crystal & space group & case & theory & remark & result \\
\hline
amorphous InGaZnO4 & - & O atom (bonded to 3 In and 1 Zn at 2.02 to 2.27 Å), defect-free, quenched sample 2 & r2SCAN & such values missed their lab check; a learned potential made the glass & quadrupole coupling C_Q of ¹⁷O 0.63 MHz; field-gradient asymmetry η 0.48 \\
tricarbonyl(2,3-dimethylbutadiene)ruthenium adsorbed on amorphous Al2O3 with 7.2 OH per nm² & - & molecular adsorbate, areal density 0.90 nm⁻² & r2SCAN+rVV10 & one small patch, and a learned potential made the glass; the surface is metastable, as it has a lower form & net Bader charge on the adsorbate 0.01 e; vacuum level shift on adsorption -0.24 eV \\
MeC(NMe)2* + CH$_{3}$CH$_{2}$OH* → MeC(NMe)(NHMe)* + CH$_{3}$CH$_{2}$O* on Ru(0001) & - & HMe-amd: N,N'-dimethylacetamidine, Me-amd: N,N'-dimethylacetamidinate & rev-vdW-DF2 & - & O-H distance in the transition state (breaking bond) 1.17 Å; N-H distance in the transition state (forming bond) 1.33 Å; magnitude of the transition state's imaginary frequency (rigid slab) 585 cm-1; net Bader charge on the adsorbate in the transition state -0.46 e; zero-point correction to the forward barrier -0.08 eV \\
dimolybdenum nitride & I4$_{1}$/amd & vacancy-assisted Ni migration, on the Mo sublattice, in a pair with one Mo vacancy & RPBE on r2SCAN geometries & not checked against measurements; the host's order may not be its lowest; the perfect host can distort, which makes this less sure; the ideal crystal is unstable in this method; a lower path may be missing; activation energies built on it missed their lab check & migration barrier (along [100]) 2.44 eV; upper bound on the migration barrier (in all three dimensions) 2.44 eV; top of the highest hop in which the guest moves (above the lowest guest-vacancy pair) 0.53 eV \\
methylated a-SiO$_{2}$ representing SiOCH, with surface densities of 2.8 nm⁻² for Si-CH$_{3}$ and 1.4 nm⁻² for OH & - & reaction O-H* + PH3 → O-PH2* + H2, A = 1.45 nm², P = 10 Pa & transition-state theory on HSE06-D3(BJ)//r2SCAN+rVV10 & r2SCAN+rVV10 missed its lab check on sticking probabilities; one patch of a glass that a learned potential made; the slab may have a lower form & log10 of the net rate per site in s⁻¹, ignoring competing reactions (150 °C) -29.7; log10 of the net rate per site in s⁻¹, ignoring competing reactions (250 °C) -23.8; log10 of the net rate per site in s⁻¹, ignoring competing reactions (350 °C) -19.8; log10 of the net rate per site in s⁻¹, ignoring competing reactions (450 °C) -16.9 \\
monoclinic hafnium dioxide & - & Ta dopant on a Hf site adjacent to a C dopant on an O site (Ta$_\text{Hf}$–C$_\text{O}$), defect charge -2, O site with CN = 4, C1 point symmetry & r2SCAN & - & bond length C-Ta (at the defect) 2.021 Å; net spin moment 1 μB \\
tetragonal-phase (P4mm) BaTiO$_{3}$(001) with MoO$_{2}$-terminated SrMoO$_{3}$(001) top and bottom contacts shorted together & - & 17-cation-layer film, BaO termination, SrMoO$_{3}$ (cubic perovskite) strained to the film lattice, abrupt monodomain model & spin-polarized r2SCAN+rVV10 on geometries relaxed without spin & the same calculation in HSE06 missed its lab check; carriers spilled into the film in r2SCAN+rVV10, so barriers and fields reflect a pinned band edge, not the interface & electron barrier (interface that the polarization points away from) 0.14 eV; electron barrier (interface that the polarization points toward) -0.29 eV; hole barrier (interface that the polarization points away from) 2.07 eV; hole barrier (interface that the polarization points toward) 2.50 eV \\
gas-phase reaction HfF(NMe2)3 → Hf(NMe2)3 + F & - & - & a collision-limit estimate on ωB97M-V//PBE0-D3(BJ) & not checked against measurements & log10 of an upper bound on the high-pressure rate constant in s⁻¹ (200 °C) -58.5; log10 of an upper bound on the high-pressure rate constant in s⁻¹ (300 °C) -45.3; log10 of an upper bound on the high-pressure rate constant in s⁻¹ (400 °C) -36.0 \\
AlN(0001) with 75% OH and 25% H$_{2}$O on the top-layer Al sites & - & surface N atom (bonded to 4 Al; 2.4 Å below the surface's top heavy atom; one of 12 alike) & PBEsol ΔSCF on r2SCAN+rVV10 geometries & its lab check passed, but had no case like this; the slab has an unscreened polarization field; the surface is metastable, as it has a lower form; the slab's own field lowers the top's lines by roughly 0.55 eV against the substrate's & core-level N 1s binding-energy shift (relative to the substrate's own line) -0.15 eV \\
H/Si(001)-(2×1) & - & band of the rock of BH2 bonded to two Ge (one mode per cell) at the reacting site after the step BH3(g) + H* → BH2* + H2(g) (at a surface Ge atom next to Ge), cell covering 2.4 square nanometres & PBEsol & the product may have lower forms & harmonic wavenumber 564 cm-1 \\
layered hexagonal Al$_{0.75}$Sc$_{0.25}$N alloyed with Y (8.33% of the cation sublattice), flat layers imposed & - & ε$_{xx}$ = ε$_{yy}$ = 0% referred to the wurtzite phase's (0001) plane, one SQS realization, Al$_{32}$Sc$_{12}$Y$_{4}$N$_{48}$ & r2SCAN+rVV10 & - & effective coordination number of Al 3.5; mean bond length of Al 1.860 Å; effective coordination number of Y 4.5; mean bond length of Y 2.161 Å; effective coordination number of Sc 4.2; mean bond length of Sc 2.046 Å \\
gas-phase dissociation Ir(C5Me5) → Ir + C5Me5 & - & - & ωB97M-V//ωB97X-D3(BJ) & not checked against measurements; includes a large, rough spin-orbit shift; a ground state's spin is unsure & bond dissociation energy at 0 K 2.97 eV \\
gallium(III) arsenide & F$\bar{4}$3m & Shockley partial of 90° character, Burgers vector 1/6⟨112⟩, line along ⟨110⟩, glide plane (111), core structure: glide set, with the single-period reconstruction, dipole array with cores 20 Å apart & r2SCAN & not checked against measurements; the cell has little or no gap, so it may not be converged & shortest Ga-As bond (at the As core) 2.40 Å; longest Ga-As bond (at the As core) 2.55 Å; As-As bond length (at the As core) 2.71 Å \\
bare β-Si3N4(0001) & - & surface N atom (bonded to 3 Si; level with the surface's top heavy atom; one of 3 alike) & r2SCAN ΔSCF on r2SCAN+rVV10 geometries & its lab check passed, but had no case like this; the surface is metastable, as it has a lower form & core-level N 1s binding energy (from the vacuum level, calibrated to one measured line) 404.16 eV; core-level N 1s binding-energy shift (relative to the substrate's own line) 1.52 eV; initial-state part of the N 1s shift (relative to the substrate's own line) 1.58 eV; final-state (screening) part of the N 1s shift (relative to the substrate's own line) -0.06 eV \\
amorphous indium zinc oxide with an atomic In:Zn ratio of 5:1 & - & O atom (bonded to 4 In and 1 Zn; 2.93 Å from the defect) at interstitial H (charge -1; as a hydroxyl; nearest metals Zn at 2.1 Å, In at 2.5 Å, In at 2.5 Å, In at 2.6 Å and In at 3.2 Å) & HSE06 on r2SCAN geometries & such values missed their lab check; a learned potential made the glass; it may ionize in a larger cell; metals trap two of the electrons, and in HSE06 such forms are almost never as stable as charge +1 & quadrupole coupling C_Q of ¹⁷O -0.87 MHz \\
RuLuB$_{4}$ & Pbam & r2SCAN-relaxed structure, c < a < b & PBEsol & - & product ρλ of resistivity and mean free path (constant mean free path, along a) 24.4 ×10⁻¹⁶ Ω m²; product ρλ of resistivity and mean free path (constant mean free path, along b) 25.9 ×10⁻¹⁶ Ω m²; product ρλ of resistivity and mean free path (constant mean free path, along c) 31.0 ×10⁻¹⁶ Ω m²; product ρλ of resistivity and mean free path (constant mean free path, from the conductivity's mean over directions) 26.8 ×10⁻¹⁶ Ω m² \\
the reaction Cu(dmap)2* → Cu(CH3N(CH3)CH2C(CH3)O)(dmap)* + H* on Al-terminated θ-CuAl2(001) precovered with 1.6 dmap per nm² & - & 1.83 nm² cell, dmap: 1-dimethylamino-2-propoxide & harmonic transition-state theory on rev-vdW-DF2 & this method missed its lab check on clean surfaces' barriers; the layer rearranges into a higher form than its reference, and a lower one may exist; may be too fast, as any rise to the separated fragments isn't counted & log10 of the forward rate constant in s⁻¹ (200 °C) 1.8; log10 of the forward rate constant in s⁻¹ (300 °C) 3.9; log10 of the forward rate constant in s⁻¹ (400 °C) 5.3; log10 of the reaction probability per collision from the gas (300 °C, if the layer doesn't block it) 0.0 \\
fluorinated (111)-oriented slab of bixbyite In$_{2}$O$_{3}$ with 3.4 × 10¹⁴ fluorine atoms per cm² & - & reaction In* + 3 F* + 3 C2H6(g) → In vacancy + In(C2H5)3(g) + 3 HF(g) at a top In atom (originally bonded to 3 O and 3 F), simulation cell with a 1.78 nm² cross-section parallel to the surface & HSE06-D3(BJ)//r2SCAN+rVV10 & r2SCAN+rVV10 missed its lab check on which materials etch & overall reaction energy per atom removed 8.71 eV \\
La$_{2}$O$_{3}$ in its bulk form & P-3m1 & etch reaction 1/2 La2O3(s) + 3 HCOOH(g) → La(HCOO)3(g) + 1.5 H2O(g) & RPBE//r2SCAN+rVV10 & only r2SCAN+rVV10 has a lab check's verdict & overall reaction energy per atom removed -0.63 eV \\
Cu (111), bare & - & inhibitor layer of chlorotrimethylsilane (bound by SiMe3Cl → SiC3H9* + Cl*), cell footprint 1.48 nm² & rev-vdW-DF2//r2SCAN+rVV10 & r2SCAN+rVV10 missed its lab check on layers' densities and losses; this layer may not form & reaction energy per added molecule (from 0 to 0.7 per nm²) -0.57 eV; reaction energy per added molecule (from 0.7 to 1.3 per nm²) -0.66 eV; reaction energy per added molecule (from 1.3 to 2 per nm²) -0.79 eV; reaction energy per added molecule (from 2 to 2.7 per nm²) 1.21 eV \\
amorphous In-Ga-Zn oxide (In:Ga:Zn = 2:1:3) & - & Zn atom (bonded to 4 O; 3.55 Å from the defect) at an O vacancy (charge +2; the missing O was bonded to 2 In and 1 Zn; nearest metals Zn at 2.1 Å, In at 2.2 Å, In at 2.3 Å, In at 3.3 Å and Zn at 3.5 Å) & LAK on r2SCAN geometries & such values missed their lab check; a learned potential made the glass & quadrupole coupling C_Q of ⁶⁷Zn 24.1 MHz \\